Computed values

Formula, Space group, Method, Remark, Result
C18H14Te, "C2/c, monoclinic", r2SCAN+rVV10, -, calculated direct gap E_g^dir 2.54 eV; calculated SOC-corrected band gap 2.54 eV
Au14PtPd, "Amm2, orthorhombic", DFT-r2SCAN, -, average QTAIM charge of Pd 0.09 e; average QTAIM charge of Pt -0.14 e; average QTAIM charge of Au 0.00 e
VHfF6, "C2/m, monoclinic", DFT-HSE06, -, calculated direct gap E_g^dir 4.11 eV; calculated SOC-corrected band gap 3.97 eV
ZnCo2SbO6, P1, r2SCAN+U, -, bulk modulus 169 GPa
SrIrPtGa2, P4/nmm, DFT-r2SCAN, "metallic, and in good metals electrons carry most of the heat", bulk modulus divided by modulus of rigidity 2.98; longitudinal sound velocity v_L 3.94 km s⁻¹; transverse elastic wave velocity v_t 1.90 km s⁻¹; average elastic wave velocity v_m 2.13 km s⁻¹; Debye characteristic temperature 236 K; glass limit of κ_lat 0.60 W m⁻¹ K⁻¹
Y9AlSi3S21, R3, DFT-HSE06, -, calculated SOC-corrected band gap 3.11 eV
BaLa2BeS5, P21/c, DFT-r2SCAN, -, mean atoms-in-molecules (AIM) basin volume for Ba 25.5 Å3; mean atoms-in-molecules (AIM) basin volume for La 20.6 Å3; mean atoms-in-molecules (AIM) basin volume for Be 1.9 Å3; mean atoms-in-molecules (AIM) basin volume for S 28.2 Å3
Pt8CaBaB2, "P6/mmm, hexagonal", DFT-r2SCAN, -, D(E_F) with spin-orbit interaction 0.43 per eV per atom
Zr7Ba2O16, "R-3, rhombohedral", DFT-r2SCAN, -, bulk modulus 187 GPa
C7H7CoNO6, "C2/c, monoclinic", r2SCAN+rVV10, -, in-plane electron effective mass 4.6 m_e; m_e* (DOS) 5.2 m_e; effective DOS N_c (T = 300 K) 2.9e+20 per cm³; separation between the lowest conduction band and the next one of the same spin 0.01 eV; m_dh* 23 m_e; effective density of states in the valence band at 300 K 2.8e+21 per cm³
C13H10F3NO2, "P-1, triclinic", r2SCAN+rVV10, -, hole effective mass at 2° from the a axis 1.6 m_e; hole effective mass m_h* at 9° from [010] 33 m_e
GaNiPr, "Pnma, orthorhombic", DFT-r2SCAN, -, CIELAB lightness 78; CIELAB red-green coordinate a* -2; CIE 1976 b* coordinate 3; chroma in the CIE L*a*b* colour space 4